Computed values

TiFe2Si (Fm-3m), (110) surface, 4.0 Å film by PBEsol => largest spin moment on one atom 1.012 μB
Hf3Zr4N7 (C2/m), neutral C interstitial, 42-atom cell, from the pure elements by LDA (remark: doubtful: it includes the strain energy of another functional's geometry) => formation energy 3.77 eV